ScPb2NbO6 (space group Amm2) / SevenNet-l3i5 (machine-learned potential) / shear modulus (Hill average): 38.02 GPa / Young's modulus (Hill average): 100.4 GPa / Poisson's ratio (Hill average): 0.321 / longitudinal speed of sound in a polycrystal: 4.398 km/s / transverse speed of sound in a polycrystal: 2.259 km/s / elastic Debye temperature: 309.3 K
Fe (space group Fm-3m) / EAM (force field) / shear modulus (Hill average): 41.08 GPa / Young's modulus (Hill average): 110.3 GPa / energy relative to the bcc structure: 98.73 meV/atom; vs observed: Fe (Im-3m): shear modulus 80.26 GPa (298 K, 99.9% Fe); Fe (α, bcc, Im-3m): Young's modulus 207 GPa (298 K)
NaSbTe2 (space group P4/mmm) / PET-OMat-S (machine-learned potential) / shear modulus (Hill average): 11.07 GPa / Young's modulus (Hill average): 30.42 GPa / energy relative to the P3m1 structure: -14.08 meV/atom / Poisson's ratio (Hill average): 0.374
Hf2TiC3 (space group P-3m1) / PET-OMAD-S (machine-learned potential) / shear modulus (Hill average): 167.8 GPa / Young's modulus (Hill average): 404.9 GPa / elastic constant C11: 449.4 GPa / elastic constant C12: 118.6 GPa / elastic constant C13: 126.8 GPa / elastic constant C33: 424.9 GPa
Ti5W3 (space group Im-3m) / EAM (force field) / shear modulus (Hill average): 78.66 GPa / Young's modulus (Hill average): 208.4 GPa / elastic constant C11: 260.6 GPa / elastic constant C12: 167.1 GPa / elastic constant C44: 111.5 GPa
Al4PAs2Sb (space group P3m1) / PET-MAD-S 1.6 (machine-learned potential) / shear modulus (Hill average): 36.85 GPa / Young's modulus (Hill average): 93.15 GPa / elastic constant C11: 116.0 GPa / elastic constant C12: 44.94 GPa / elastic constant C13: 31.75 GPa / elastic constant C33: 143.6 GPa
Li2SbNbO6 (space group P4/m) / SevenNet-l3i5 (machine-learned potential) / shear modulus (Hill average): 89.77 GPa / Young's modulus (Hill average): 221.5 GPa / elastic constant C11: 220.8 GPa / elastic constant C12: 112.9 GPa / elastic constant C13: 47.10 GPa / elastic constant C33: 407.8 GPa
ordered HgSe0.4Te0.6 (space group Cm) / Stillinger-Weber (force field) / shear modulus (Hill average): 15.81 GPa / Young's modulus (Hill average): 42.53 GPa / Poisson's ratio (Hill average): 0.345 / longitudinal speed of sound in a polycrystal: 2.860 km/s / transverse speed of sound in a polycrystal: 1.391 km/s / elastic Debye temperature: 147.6 K
SnGe3S4 (space group C2/m) / PET-OMAD-S (machine-learned potential) / shear modulus (Hill average): 30.02 GPa / Young's modulus (Hill average): 77.27 GPa / Poisson's ratio (Hill average): 0.287 / longitudinal speed of sound in a polycrystal: 4.585 km/s / transverse speed of sound in a polycrystal: 2.507 km/s / elastic Debye temperature: 305.6 K
Pb2ZrNbO6 (space group R3m) / MACE-MPA-0 (machine-learned potential) / shear modulus (Hill average): 33.76 GPa / Young's modulus (Hill average): 92.13 GPa / elastic constant C11: 185.1 GPa / elastic constant C12: 91.71 GPa / elastic constant C13: 79.61 GPa / elastic constant C33: 154.7 GPa
AlIn3N4 (space group Pm-3m), on the lattice of ScIn3N4 / PBE / shear modulus (Hill average): 88.78 GPa / Young's modulus (Hill average): 218.8 GPa / elastic constant C11: 202.8 GPa / elastic constant C12: 103.0 GPa / elastic constant C44: 130.4 GPa / Poisson's ratio (Hill average): 0.232
Mn3Fe3Ga2 (space group Amm2) / SevenNet-0 (machine-learned potential) / shear modulus (Hill average): 35.86 GPa / Young's modulus (Hill average): 95.48 GPa
ZrFeAuIn (space group P4mm) / PET-OMat-S (machine-learned potential) / shear modulus (Hill average): 32.68 GPa / Young's modulus (Hill average): 88.18 GPa / elastic constant C11: 132.3 GPa / elastic constant C12: 85.47 GPa / elastic constant C13: 76.23 GPa / elastic constant C33: 136.0 GPa
rock-salt vanadium carbide, under an applied pressure of 3 GPa / PET-OMAD-S (machine-learned potential) / shear modulus (Hill average): 183.8 GPa / Young's modulus (Hill average): 458.9 GPa / elastic constant C11: 623.4 GPa / elastic constant C12: 143.9 GPa / elastic constant C44: 153.7 GPa / Poisson's ratio (Hill average): 0.248; vs observed: VC (Fm-3m) at ambient pressure: shear modulus 157 GPa (298 K), Young's modulus 421.69 GPa (293 K); VC (cubic, Fm-3m) at ambient pressure: Poisson's ratio 0.22
ordered Si0.125Ge0.875 (space group P-43m) / PET-OMAD-S (machine-learned potential) / shear modulus (Hill average): 40.78 GPa / Young's modulus (Hill average): 101.8 GPa / elastic constant C11: 106.4 GPa / elastic constant C12: 47.49 GPa / elastic constant C44: 50.69 GPa
Pd2Ni2GeSi3 (space group Pm) / MACE-MPA-0 (machine-learned potential) / shear modulus (Hill average): 59.18 GPa / Young's modulus (Hill average): 156.4 GPa